Computed values

| Crystal | Space group | System | Functional | N(E) within ~0.2 eV of EF [states/eV per atom] | Mean Fermi velocity ⟨vF⟩ [10⁵ m/s] |
|---|---|---|---|---|---|
| tetragonal ScRhPt₂ | #123 | fixed ScRhAu₂ cell | DFT (LDA) | 0.897 | 4.036 |